Simulation summary

strontium indium oxide (#227) by hybrid DFT (HSE06) => net magnetic moment 0.00 μB/atom
Mg2SnTe4 (I-4) by r2SCAN+rVV10 => net magnetic moment 0.00 μB/atom
CuBe7Al (I41md) by DFT (r2SCAN) => net magnetic moment 0.00 μB/atom
gallium orthoborate (#4) by DFT (r2SCAN) => net magnetic moment 0.00 μB/atom
Be<sub>4</sub>Fe<sub>5</sub>OsSi<sub>6</sub> (#123) by DFT (PBEsol) => net magnetic moment 0.00 μB/atom
HgAsP (C2221) by r2SCAN+rVV10 => net magnetic moment 0.00 μB/atom
GeSeTe (#24) by r2SCAN+rVV10 => net magnetic moment 0.00 μB/atom
La2Ti4O11 (R-3c) by DFT (r2SCAN) => net magnetic moment 0.00 μB/atom
CaN<sub>3</sub>TaZn (#9) by hybrid DFT (HSE06) => net magnetic moment 0.00 μB/atom
Cs2SnI2Cl4 (I4/mmm) by HSEsol => net magnetic moment 0.00 μB/atom
H<sub>9</sub>Mg<sub>2</sub>Ni<sub>6</sub>Re (#162) by DFT (r2SCAN) => net magnetic moment 0.00 μB/atom
Cs3KHf2O6 (P-1) by DFT (r2SCAN) => net magnetic moment 0.00 μB/atom
Ge<sub>2</sub>Pt<sub>2</sub>Sr (#14) by DFT (r2SCAN) => net magnetic moment 0.00 μB/atom
Hf3Be4C5 (R-3m) by DFT (PBEsol) => net magnetic moment 0.00 μB/atom
CaMgS<sub>4</sub>Sn<sub>2</sub> (#160) by r2SCAN+rVV10 => net magnetic moment 0.00 μB/atom
Y5PtAu4Ga30 (P4/m) by DFT (r2SCAN) => net magnetic moment 0.00 μB/atom
CaInSrTe<sub>4</sub>Y (#10) by HSEsol => net magnetic moment 0.00 μB/atom
Ag<sub>5</sub>O<sub>4</sub>PSe (#129) by r2SCAN+rVV10 => net magnetic moment 0.00 μB/atom
Ca<sub>2</sub>Hf<sub>2</sub>N<sub>3</sub>O (#166) by DFT (r2SCAN) => net magnetic moment 0.00 μB/atom
Cu<sub>2</sub>GeTe<sub>4</sub>Zn (#7) by r2SCAN+rVV10 => net magnetic moment 0.00 μB/atom
Ag<sub>2</sub>BiCd (#25) by r2SCAN+rVV10 => net magnetic moment 0.00 μB/atom
Al<sub>4</sub>GaZn<sub>3</sub> (#160) by DFT (r2SCAN) => net magnetic moment 0.00 μB/atom
GaIn<sub>2</sub>Mg<sub>5</sub> (#140) by DFT (r2SCAN) => net magnetic moment 0.00 μB/atom
Al<sub>3</sub>Sr (#166) by DFT (r2SCAN) => net magnetic moment 0.00 μB/atom
ZrSnO3 (R3m) by DFT (r2SCAN) => net magnetic moment 0.00 μB/atom
Ba<sub>3</sub>NbO<sub>6</sub> (#1) by DFT (r2SCAN) (remark: the magnetic order is undecided) => net magnetic moment 0.10 μB/atom
HfO<sub>50</sub>W<sub>24</sub> (#143) by r2SCAN+U => net magnetic moment 0.00 μB/atom
Ge4Te3S (R-3m) by r2SCAN+rVV10 => net magnetic moment 0.00 μB/atom
WMo2O6 (P-31m) by hybrid DFT (HSE06) => net magnetic moment 0.00 μB/atom
Bi<sub>2</sub>SiTe<sub>4</sub> (#166) by r2SCAN+rVV10 => net magnetic moment 0.00 μB/atom
CH<sub>2</sub>O<sub>2</sub>F<sub>2</sub>·HF (#2) by r2SCAN+rVV10 => net magnetic moment 0.00 μB/atom
C<sub>2</sub>N<sub>2</sub>Sc<sub>3</sub>Ta (#166) by DFT (r2SCAN) => net magnetic moment 0.00 μB/atom